Calculations on Sc on the Al site at the metastable Al3Sc(111)‖N-terminated wurtzite AlN(000-1) coincidence interface (antisite areal density 1/1.16 nm⁻², 4:13 coincidence-site supercell, twisted by 13.9°, with 3.2% and 3.2% strain on AlN) with DFT-r2SCAN (remark: not checked against measurements; an idealized interface, with no sites tried inside the AlN; the clean interface may be only metastable; the fracture surfaces are metastable; the conductor would break within itself first; includes a transfer of charge that parted faces wouldn't have) yield a free-surface segregation energy from a substitutional site in bulk Al3Sc (negative if bound) (antisite atom on the AlN fracture surface) of -6.32 eV.